When VNbTi2Si8 (C222, no. 21) is calculated with DFT (PBEsol), the Nb–neighbour distance averaged over the 10 closest atoms is 2.682 angstrom.